Calculated properties

Crystal, Symmetry, System, Functional, Remark, Principal ¹⁷⁷Hf hyperfine value (smallest in size) [MHz], Principal ¹⁷⁷Hf hyperfine value (middle in size) [MHz], Principal ¹⁷⁷Hf hyperfine value (largest in size) [MHz]
hafnium oxide HfO2, Pca2_1, "Ti-for-Hf substitution neighboring H at an interstitial site, charge -3, spin 1, about C1 symmetry, nucleus: Hf with 7 O at 2.06 to 2.23 Å, 3.37 Å from the atom with the most spin", HSE06, hardly checked against measurements for such a metal; the electron may be partly the host's own; the isotropic part lacks core polarization, 2.92, 3.07, 3.33